Computed values

G0W0 with the Bethe-Salpeter equation (from r²SCAN) gives Tl2Ta3NbO11 (C2221) a calculated optical bandgap at the G0W0/BSE level of 2.72 eV, an energy of the lowest-lying direct excitonic state at the G₀W₀+BSE level of 2.76 eV and a calculated exciton binding energy E_b accounted for in the optical band gap of 0.35 eV.